Simulation summary

At the r²SCAN level, the (13-3) surface of MgZn2Se3 (Cc) shows a surface energy per unit area of 0.46 J/m^2. At the r²SCAN level, a (110) slab of Zr₂Sm₂O₇ (Fd3̄m) shows a surface energy per unit area of 1.40 J/m^2. According to r²SCAN, the (110) surface of Ba4CaZnSi8B4O28 (Cm) has a surface energy per unit area of 1.17 J/m^2. According to r²SCAN, GaSiO₃ (P1) has a ρ of 3.25 g cm⁻³, a decomposition energy (negative if stable) of 113 meV atom⁻¹ and a crystal binding energy relative to isolated atoms of 5.61 eV atom⁻¹. At the r²SCAN level, KAsO₃ (P1̄) shows a ΔH_f of -1.66 eV atom⁻¹. According to r²SCAN, a (101̄1) slab of GaInAsP (R3m) has a surface energy per unit area of 0.86 J/m^2. At the HSE level, IrSn₁₁Ba₄O₁₆ (P1) shows a computed minimum direct energy gap of 2.23 eV. According to RPBE, a (100) slab of Al₅Co₆Fe (Cmmm) (remark: on (100), next to Al, Co and Fe) has an activation barrier E_a for dissociating gaseous N₂ on the surface, calculated with the RPBE functional of 1.43 eV and a N₂ dissociation TS energy (RPBE) of 1.434 eV. At the r²SCAN level, a (201̄) slab of Ga₈Mg₁₆SbP₇N₃₂ (Cm) (remark: may be polar) shows a surface energy per unit area of 2.19 J/m^2. According to HSE, BiAuBa₂ (Fm3̄m) has a computed VBM–CBM gap of 0.77 eV. According to HSE06, as a correction to r2SCAN+rVV10, a (112̄0) slab of MoMg₃O₆ (R3̄) (remark: from the mean of two faces 0.6 eV apart; about 0.7 eV less on a face of like energy) has an IP (HSE06) of 7.54 eV and an electron affinity χ calculated with HSE06 of 3.70 eV. At the r²SCAN level, NiBa₂O₄ (I4/mmm) (remark: the magnetic order is undecided) shows a largest local moment of 0.70 μB, a magnetization of 0.09 T, a magnitude of the spin polarization at the Fermi level of 65 % and a magnetic energy difference ΔE = E_other − E_FM (lowest-energy other order) of 0.0 meV per magnetic atom.